Computed values

Formula & Symmetry & System & Theory & Hole mass (harmonic mean over directions) [m_e] & Energy relative to the unstrained cell [meV/atom] & Uniaxial stress, positive in tension [GPa] \\
\hline
tetragonal gallium aluminum antimonide (Ga$_{5}$Al$_{2}$Sb$_{7}$) & I-4m2, #119 & -1.2% axial strain in the [001] direction & DFT-PBEsol & 0.059 & 0.767 & -0.661 \\
tetragonal beryllium cadmium sulfide (BeCd$_{3}$S$_{4}$) & I-42m, #121 & +1% axial strain in the [110] direction & DFT (r2SCAN) & 0.449 & 0.403 & 0.677 \\